DFT results

rutile TiO2 supercell (12 formula units) containing 2 oxygen vacancies and 4 Al substituting for Ti, lowest arrangement found, stress-free, space group Pmma, the ideal rutile cell's axes a ≤ b by DFT-LDA (remark: not checked against measurements) → lattice constant a 4.486 Å, lattice parameter b 4.486 Å, c 2.917 Å, V/Z 29.31 Å^3, maximum deviation from 90° of the angles between lattice vectors 3.3 degrees
Hf0.5Zr0.5O2:Sc (Pca2₁, 6.25% cation-site substitution, 1.56% of O sites vacant for charge balance), zero pressure, one Hf15Zr15Sc2O63 SQS by HSE06 hybrid DFT (remark: not checked against measurements) → a 5.247 Å, lattice constant b 5.046 Å, lattice parameter c 5.082 Å
Ca-Sn co-doped wurtzite AlN with 16.7% Ca and 16.7% Sn on the cation sites, zero pressure, one Al32Ca8Sn8N48 SQS by HSE06 hybrid DFT (remark: not checked against measurements) → a 3.276 Å, lattice parameter c 5.221 Å
zinc-blende-type AlN alloyed with Ca and V at cation fractions of 4.17% and 2.08%, respectively, zero pressure, one Al45Ca2VN48 SQS by DFT-LDA (remark: not checked against measurements) → a 4.378 Å
Ca3Hg2 [P4/mbm] by r2SCAN meta-GGA → lattice constant a 8.488 Å, c 4.185 Å [experiment: a = 8.476, c = 4.197 Å (U3Si2 type)]
Mg-Ti co-doped wurtzite AlN with 8.33% Mg and 8.33% Ti on the cation sites, (0001) film, 0% epitaxial strain, one Al40Mg4Ti4N48 SQS supercell by DFT (PBEsol) (remark: not checked against measurements) → a 3.156 Å, lattice parameter c 4.983 Å
zinc blende GaN with Ca on 12.5% of the cation sites and Hf on 12.5% of the cation sites, stress-free, one quasi-random Ga36Ca6Hf6N48 cell by DFT (PBEsol) (remark: not checked against measurements) → a 4.640 Å
Nb2C [P-3m1] by RPBE (remark: the lattice has imaginary phonons at 295 K in one or more functionals) → lattice constant a 3.152 Å, c 5.011 Å [experiment: a = 3.122, c = 4.964 Å (Mo2C type)]